Computed values

Crystal	Symmetry	Functional	Remark	Result
Ba2Al3	C2/c	r2SCAN	-	mean atoms-in-molecules (AIM) charge on Ba 1.07 e; mean atoms-in-molecules (AIM) charge on Al -0.71 e
CoPtSc<sub>2</sub>	Fm-3m, no. 225	r2SCAN	-	d ln μ/d ln V of the magnetic moment μ 1.13; B 127 GPa
Ag<sub>2</sub>GeS<sub>4</sub>Si	Pmn2<sub>1</sub>, no. 31	r2SCAN	-	formation energy from the elements -0.40 eV per atom
Na3UGe2Te6	C2/m	r2SCAN+rVV10	-	net magnetic moment μ 0.00 μB per atom
Ga<sub>3</sub>Rh<sub>4</sub>Y<sub>2</sub>Zn	P-4m2, no. 115	r2SCAN	-	ε<sub>2</sub>^inter(3 eV) 11; ε<sub>2</sub>^inter(5 eV) 5.8
Br<sub>4</sub>HgKNa	P2<sub>1</sub>/m, no. 11	r2SCAN+rVV10	-	modulus of the sodium nuclear quadrupole coupling e²Qq/h 1.52 MHz; highest pure quadrupole resonance frequency of sodium 0.764 MHz
magnesium indium sulfide	R-3m, no. 166	r2SCAN+rVV10	-	m<sub>h</sub> (∥ ab) 2.0 m_0
Ba<sub>3</sub>CuSn<sub>3</sub>	C2/m, no. 12	r2SCAN	-	Fermi-level density of states g(E<sub>F</sub>) in the presence of SOC 0.47 per eV per atom
BiKLi<sub>2</sub>	Pmmn, no. 59	r2SCAN+rVV10 shifted to the HSE06 gap	-	long-wavelength index of refraction 2.73; electronic part of the relative permittivity (ε<sub>el</sub>) 7.43; 589 nm refractive index 3.33; double refraction at long wavelengths 0.056; birefringence (λ = 589 nm) 0.360; threshold energy for direct absorption of 1 per micrometer 1.36 eV
MoP5O15	P21/m	r2SCAN+U+rVV10	-	volume per atom 14.2 Å³/atom
AgGa<sub>2</sub>La<sub>3</sub>	P4/mmm, no. 123	r2SCAN	-	La 5d projected DOS at the Fermi level (states/eV per La atom) 0.94; La 4f projected DOS at the Fermi level (states/eV per La atom) 0.099; Ag 4d projected DOS at the Fermi level (states/eV per Ag atom) 0.061; Ga 4s projected DOS at the Fermi level (states/eV per Ga atom) 0.038; Ga 4p projected DOS at the Fermi level (states/eV per Ga atom) 0.48
GaGe<sub>3</sub>Sr	P2<sub>1</sub>/m, no. 11	r2SCAN	-	formation energy from the elements -0.29 eV per atom
CoMnO<sub>4</sub>	C2/m, no. 12	r2SCAN+U+rVV10	-	hole eff. mass (in-plane) 2.2 m_0; density-of-states mass m<sub>d</sub>* for holes 3.9 m_0; effective DOS N<sub>v</sub> (T = 300 K) 1.9e+20 cm^-3; spacing between the uppermost valence band and the next one of like spin 0.15 eV; energy distance to the opposite-spin VBM 0.18 eV
FeNiO<sub>4</sub>Sn	Imma, no. 74	r2SCAN+U	-	mean atoms-in-molecules (AIM) charge on Ni 1.31 e; mean atoms-in-molecules (AIM) charge on Fe 1.43 e; mean atoms-in-molecules (AIM) charge on Sn 2.52 e; mean atoms-in-molecules (AIM) charge on O -1.31 e
Be<sub>2</sub>Cl<sub>6</sub>Cu	C2/c, no. 15	r2SCAN+U+rVV10	-	theoretical band gap E<sub>g</sub> 1.52 eV
ErNaO<sub>8</sub>S<sub>2</sub>	P2<sub>1</sub>/m, no. 11	r2SCAN shifted to the HSE06 gap	4f levels left out	threshold energy for direct absorption of 1 per micrometer 7.93 eV; theoretical absorption onset energy minus bandgap 0.18 eV; threshold energy for direct absorption of 10 per micrometer 8.09 eV; direct absorption coefficient at 589 nm 0.00 per μm; ideal solar cell efficiency for a 0.5 μm thick absorber with direct absorption only 0.0 %